β-Ga2O3 (C2/m) with Bi on 8.33% of the Ga sites (3.2×10²¹ cm⁻³), periodic array of neutral dopants, site beside 6 O, at the undoped r2SCAN lattice, no spin-orbit coupling by HSE06 on r2SCAN geometries (remark: not checked against measurements; the conduction band edge is ill-defined) => E(lowest split CBM level, doped) − E_CBM(undoped) -3.012 eV, spectral weight carried by the lowest level arising from the conduction-band-edge splitting 33 %, doping-induced shift of the second-lowest level of the split conduction band edge 0.715 eV, unfolding weight of the second CBM sublevel in order of increasing energy 62 %
a-InGaO (In:Ga = 2:1), In atom (bonded to 6 O; 3.13 Å from the defect) at an O vacancy (charge 0; the missing O was bonded to 2 In and 1 Ga; nearest metals Ga at 1.6 Å, In at 2.0 Å, In at 2.6 Å, In at 3.1 Å and In at 3.4 Å) by HSE06 on r2SCAN geometries (remark: such values missed their lab check, which had only other elements; a learned potential made the glass) => C_Q (e²qQ/h) of ¹¹⁵In 270 MHz